Compound	Method	net energy change on hopping [eV]	Energy barrier for the hop [eV]
S hopping along Si¹⁺-O-Si⁴⁺ at a Si(110)/SiO2 interface, model D (across 16: Si-O-Si 140°)	PET-MAD (a learned potential)	1.53	1.85
carbon diffusion step along Si⁰–Si¹⁺–O in SiO$_{2}$/Si(111) interface model A (entry 40, d(Si–Si) = 2.33 Å, ∠Si–O–Si = 140°) at strain ε = -6.0%	PET-MAD (a learned potential)	2.85	3.50
Si hopping along Si³⁺-Si³⁺-O in amorphous SiO2 with an oxygen vacancy (entry 2: Si-Si 2.32 Å, Si-O-Si 117°) at +0.2% strain	PET-MAD (a learned potential)	0.262	1.22